Simulation summary

LDA run on trigonal zirconium carbide Zr6C (space group P-31m) finished: volume = 19.9 Å³ per atom
vdW-DF2 run on Ta5Nb3Mn4In4 (space group I4mm), at 7.5 GPa finished: volume = 17.5 Å³ per atom
AM05 run on hexagonal Y-Ru-Al-Bi compound YRu3AlBi (space group P-6m2) finished: calculated band gap = 0.00 eV
vdW-DF-cx run on monoclinic GeSc2S4 (space group C2/m), lattice parameters set to GeIn2S4 values finished: hole mass (harmonic mean over directions) = 0.659 m_e
MACE-MPA-0 (machine-learned potential) run on rhombohedral ordered Mg0.2Zn0.8S0.6Se0.4 (space group R3m) finished: formation energy = -0.89 eV per atom
ωB97X run on hexagonal Hg3S2Te (space group P6_3mc), lattice parameters set to Cd3S2Te values finished: calculated band gap = 3.47 eV
MS1 run on Ba2MnB2O6 (space group C2/m), spins alternating (001) planes finished: largest spin moment on one atom = 4.575 μB, energy relative to the ferromagnetic start = -10.62 meV per Mn atom
r2SCAN run on RuP4 (space group C2221) finished: formation energy = -0.49 eV per atom
PBEsol run on tetragonal Mg-W-Pd compound Mg3WPd12 (space group P4/mmm) finished: density of states within about 0.4 eV of the Fermi level = 0.723 states/eV per atom
HSE06 run on rhombohedral SrP2PtO6 (space group R-3), lattice parameters set to SrB2PtO6 values finished: calculated band gap = 2.70 eV
WC run on hexagonal Ag-Cu-In compound AgCuIn (space group P-6m2), under an applied pressure of 9 GPa finished: density of states within about 0.4 eV of the Fermi level = 0.212 states/eV per atom
r2SCAN run on Sr2Ni3O5 (space group Cmmm) finished: density of states within about 0.2 eV of the Fermi level = 0.353 states/eV per atom, spin polarisation near the Fermi level = -22.18 %, largest spin moment on one atom = 0.708 μB
r2SCAN run on rhombohedral Pb4SnSe3Te2 (space group R3m), (11-20) plane strained biaxially by -1.5% finished: calculated smallest direct gap = 0.496 eV
mTASK run on trigonal rubidium radium fluoride RbRaF6 (space group P-3) (remark: doubtful: the cells may differ in a second way, such as a distortion that only some of them made, so their differences needn't come from the stated change) finished: density of states within about 0.4 eV of the Fermi level = 0.929 states/eV per atom
r2SCAN run on monoclinic La4PTe2O (space group P2/m) finished: density of states within about 0.2 eV of the Fermi level = 0.442 states/eV per atom, shear modulus (Hill average) = 39.27 GPa, Young's modulus (Hill average) = 99.47 GPa, Poisson's ratio (Hill average) = 0.267, longitudinal speed of sound in a polycrystal = 4.396 km/s, transverse speed of sound in a polycrystal = 2.480 km/s
GW (G0W0 from r²SCAN) run on rhombohedral ordered Mg0.2Zn0.8S0.2Se0.8 (space group R3m), (10-10) plane strained biaxially by -1.5% finished: calculated smallest direct gap = 2.869 eV